1. C1 N3 Ta4 [P-3m1]: MACE-MPA-0 (machine-learned potential) E_f -0.90 eV/atom